Task: estimate the DFT (PBE) result for a (110) thin film of HfRu (~9 Å thick, outermost Hf replaced by Zr).
Answer: work function Φ 4.2 eV

Task: estimate the DFT (r2SCAN) result for the (11-20) surface of Mg2Sn2As3 [R3m] (4.0 Å film).
Answer: work function Φ 4.8 eV

Q: What does DFT (PBE) give for an iron substitutional on molybdenum in a sheet of MoSe<sub>2</sub> (doped with 8.33% iron)?
A: The work function Φ is 4.6 eV.

Task: estimate the DFT (PBE) result for the (0 1 0) surface plane of monoclinic AuAl [P2<sub>1</sub>/m] (7.0-Å-thick slab).
Answer: work function Φ 4.2 eV

Task: estimate the DFT (r2SCAN) result for the (1 1 0) surface plane of orthorhombic Ti<sub>2</sub>ZnSn [Pmmm] (9.5-Å-thick slab).
Answer: work function Φ 4.2 eV

Task: estimate the vdW-DF-cx result for a tin substitutional on antimony (site 2 of 2) in a sheet of GeSb<sub>2</sub>Se<sub>4</sub> (1 in every 8 substituted) (remark: doubtful).
Answer: work function Φ 5.6 eV

Q: What does AM05 give for the (11-20) surface plane of rhombohedral GeSiC<sub>2</sub> [R3m] (7.9-Å-thick slab)?
A: The work function Φ is 4.6 eV.

Task: estimate the DFT (r2SCAN) result for the (1 1 0) surface plane of CsCl-type LiAg [Pm-3m] (8.9-Å-thick slab).
Answer: work function Φ 3.4 eV

Q: What does DFT (PBE) give for the (001) surface of Hf2ZrC3 [Immm] (19.8 Å film)?
A: The work function Φ is 3.6 eV.

Q: What does DFT (PBEsol) give for a two-dimensional structure of VCl<sub>3</sub>?
A: The work function Φ is 5.7 eV.

Q: What does DFT (PBE) give for a (110) thin film of PtNiSi<sub>2</sub> (with a thickness of about 9 Å)?
A: The work function Φ is 4.7 eV.

Task: estimate the DFT (PBE) result for the (10-10) surface plane of trigonal CoAl<sub>2</sub> [P-3m1] (7.1-Å-thick slab).
Answer: work function Φ 4.1 eV

Task: estimate the optB88-vdW result for a two-dimensional structure of monoclinic HfSnS<sub>2</sub>Se<sub>2</sub> [Pm] (layer number N = 1).
Answer: work function Φ 6.2 eV

Task: estimate the DFT (r2SCAN) result for the (11-20) surface of Cd2SSe [R-3m] (5.9 Å film).
Answer: work function Φ 5.0 eV

Q: What does DFT (PBEsol) give for the (1 0 0) surface plane of monoclinic TaMnGe<sub>4</sub> [C2/m] (16.5-Å-thick slab)?
A: The work function Φ is 4.6 eV.

Q: What does optB88-vdW give for the (0 0 1) surface plane of orthorhombic ZrTi<sub>4</sub>N<sub>5</sub> [Immm] (15.2-Å-thick slab)?
A: The work function Φ is 3.4 eV.